Task: estimate the GGA-PBEsol result for HfVS4 (P21/m).
Answer: atomic volume 17 Å³ per atom

Task: estimate the PBE+D3(BJ) result for MoS4W (P-3m1, no. 164) ((0001) in-plane biaxial strain of +0.5%).
Answer: min. optical phonon freq. at Γ (imag. as negative) 21.79 1/cm, average electronic part of the relative permittivity 12.26 and n∞ (orientational average) 3.502

Task: estimate the PET-OMat-S (machine-learned potential) result for CoNiPdPt (Pmmm, no. 47).
Answer: enthalpy of formation 0.0 eV atom⁻¹

Task: estimate the SCAN result for YScSi2O7 (C2/c) (C2 order with 33% unlike pairs) (remark: doubtful: it includes the strain energy of another functional's geometry).
Answer: ΔE relative to the C2 ordered structure (100% unlike pairs) 20.37 meV/atom

Q: What does r2SCAN meta-GGA give for HgS4Zn3 (P3m1, no. 156) (strained +3.38% in shear between [1-100] and [11-20])?
A: The ⟨dNN⟩ is 2.352 Å, the shortest bond length from Zn to its first coordination sphere is 2.313 Å and the first-shell Zn bond distance (max.) is 2.376 Å.

Q: What does vdW-DF-cx give for N2NbV (Pmm2, no. 25)?
A: The density of electronic states g(E) within roughly 0.2 eV on either side of the Fermi level is 0.132 states/eV per atom.

Task: estimate the GGA-PBE result for SeTe7Ti4 (P3m1, no. 156) (remark: doubtful: it includes the strain energy of another functional's geometry).
Answer: enthalpy of formation -0.7 eV atom⁻¹

Q: What does LAK give for C2SiTa (P-4m2, no. 115)?
A: The theoretical Eg is 0.0 eV.

Q: What does GW (G₀W₀@PBEsol) give for GeSiN2O (P21) (+1.5% biaxial strain in the (100) plane)?
A: The theoretical minimum direct band gap is 5.502 eV.

Task: estimate the DFT-LDA result for ScSi4Sn3 (Pm-3m, no. 221).
Answer: density of electronic states g(E) within roughly 0.2 eV on either side of the Fermi level 0.605 states/eV per atom

Task: estimate the PET-MAD-S 1.6 (machine-learned potential) result for CN3VW3 (P3m1, no. 156) (remark: without LO-TO splitting).
Answer: ω_max(Γ) 656 1/cm

Task: estimate the GGA-PBEsol result for marcasite-type P2Ru (Pnnm, no. 58).
Answer: Debye temperature (elastic) 655.7 K

Task: estimate the PBE+D3(BJ) result for InGa3Te4 (P3m1).
Answer: elastic stiffness c33 33.14 GPa, elastic stiffness c44 11.60 GPa and polycrystalline Poisson's ratio ν (Hill average) 0.240

Task: estimate the PET-OMAD-S (machine-learned potential) result for GeSi (P3m1, no. 156).
Answer: enthalpy of formation 0.0 eV atom⁻¹

Task: estimate the PET-OMat-S (machine-learned potential) result for Cu7Ni (C2/m, no. 12).
Answer: polycrystalline shear modulus in the Voigt-Reuss-Hill approximation 55.42 GPa and polycrystalline Young's modulus (Hill) 148.2 GPa

Task: estimate the r2SCAN meta-GGA result for CoMo (P4/mmm, no. 123).
Answer: net magnetic moment μ 0.8 μB per atom